Computed values

near-interface N dangling bond with three Ga back bonds for Si3N4 on polar-oriented Al0.25Ga0.75N, 1.0 Å into the Al0.25Ga0.75N from interface 2, the N face, (000-1), of Al0.25Ga0.75N against Si3N4 / DFT-HSE06 (remark: one site in one model; this method failed its lab check on Si and SiC) / transition level above valence band of Al0.25Ga0.75N (0/-1) 1.59 eV / transition level below conduction band of Al0.25Ga0.75N (0/-1) 2.13 eV / transition level above valence band of amorphous Si3N4 (0/-1) 1.11 eV / transition level below conduction band of amorphous Si3N4 (0/-1) 3.34 eV